r2SCAN run on Au3Sn in No. 59 finished: E_form = -0.01 eV per atom
PBEsol run on Fe3MnPtNi7 in No. 47 finished: lowest optical-branch frequency at the BZ center (negative for an imaginary mode) = 89.98 1/cm
SCAN+rVV10 run on half-Heusler TiNiPb in F-43m finished: E_form = -0.42 eV per atom
r2SCAN run on orthorhombic yttrium nickelate perovskite (remark: doubtful: it includes the strain energy of another functional's geometry) finished: E_form = -2.56 eV per atom
HSE06 run on CoCl3 in R-3 finished: absorption edge at α = 10 μm⁻¹ = 3.310 eV, optical reflectivity at a wavelength of 589 nm = 16.98 %, refractive index n (λ = 589 nm) = 2.402, k (589 nm) = 0.000, refractive index n (λ = 193 nm) = 1.230, k (193 nm) = 0.859
PBEsol+DMFT run on Ti5Cr3C2N2 in No. 5 finished: highest long-lived on-site d-electron moment in the paramagnetic (PM) phase = 1.269 μB, largest instantaneous d-shell magnetic moment = 2.395 μB, quasi-particle mass in units of the bare band mass = 1.830
TASK run on Ga5Al3Se5S3 in No. 156, at 6 GPa finished: electron band mass = 0.71 mₑ
PET-OMat-S (machine-learned potential) run on Cd2Pb in No. 225 finished: E_form = 0.17 eV per atom
HSE06 run on Y4SnPTe2 in No. 74, C2/m-type order, 62% pairs of dissimilar atoms (remark: doubtful: it includes the strain energy of another functional's geometry) finished: E_form = -1.44 eV per atom
PBEsol run on TiCoPtAl in P4222 (remark: without LO-TO splitting) finished: highest-frequency Γ mode without LO–TO splitting = 389 1/cm
MS-B86bl run on NaCaIrH6 in P4/nmm, +0.8% biaxial strain in the (001) plane finished: computed band gap Eg = 3.65 eV
revTPSS run on HgS in R3m finished: computed band gap Eg = 0.00 eV; vs experiment: HgS (P3121): band gap = 2.0 eV (red form)